At the BEEF-vdW level, VGeS4 (space group I41md) shows a density of states within about 0.4 eV of the Fermi level of 0.465 states/eV per atom.
According to DFT-HSE06, MgMnPt₂ (space group Pmmm) (1.5 GPa) has a density of states within about 0.4 eV of the Fermi level of 0.211 states/eV per atom and a largest spin moment on one atom of 4.418 μB.
At the TM level, Pd₉AlIn₂ (space group Immm) (biaxially strained by +1.6% in the (001) plane) shows a density of states within about 0.4 eV of the Fermi level of 0.563 states/eV per atom.
According to r2SCAN+rVV10, Sc₂Co₄BCSi₂ (space group Amm2) has a density of states within about 0.4 eV of the Fermi level of 0.417 states/eV per atom and an energy of mixing from ScCo2BSi and ScCo2CSi in the I4mm structure of -6.055 meV/atom.
According to DFT-PBEsol, Co2Al2PbSi (space group Imma) (on the lattice of Co2Al2SiGe) has a density of states within about 0.4 eV of the Fermi level of 0.490 states/eV per atom.
According to DFT-HSE06, TaNbMo (space group I4/mmm) has a density of states within about 0.4 eV of the Fermi level of 0.780 states/eV per atom, a highest zone-centre vibration of the computed cell of 248.9 cm⁻¹ and an energy of mixing from TaMo2 and TaNb2 in the P4/mmm structure of 18.55 meV/atom.
According to rev-vdW-DF2, CSi₃ (space group Cm) has a density of states within about 0.4 eV of the Fermi level of 0.092 states/eV per atom.
At the AM05 level, ZrTi5O6 (space group P-62m) shows a density of states within about 0.4 eV of the Fermi level of 0.295 states/eV per atom and an energy of mixing from TiO and ZrO in the P-62m structure of 24.72 meV/atom.
According to DFT (LDA), La₂YFe₃Si₆ (space group C2/m) (shear strain of +2.25% between the [100] and [010] directions) has a density of states within about 0.4 eV of the Fermi level of 0.751 states/eV per atom.
According to DFT-PBEsol, Pt₄TiGa₃Ge₄ (space group P4̄3m) has a density of states within about 0.4 eV of the Fermi level of 0.367 states/eV per atom.
At the DFT (LDA) level, Ta₅NbS₆ (space group P3̄1m) shows a density of states within about 0.4 eV of the Fermi level of 0.552 states/eV per atom and an energy of mixing from NbS and TaS in the P63/mmc structure of -2.044 meV/atom.
According to BEEF-vdW, TaV₃C₄ (space group Pm3̄m) has a density of states within about 0.4 eV of the Fermi level of 0.568 states/eV per atom, a shear modulus (Hill average) of 213.6 GPa, a Young's modulus (Hill average) of 518.9 GPa, a highest zone-centre vibration of the computed cell of 731.6 cm⁻¹, an energy of mixing from TaC and VC in the Fm-3m structure of 42.79 meV/atom and a Poisson's ratio (Hill average) of 0.215.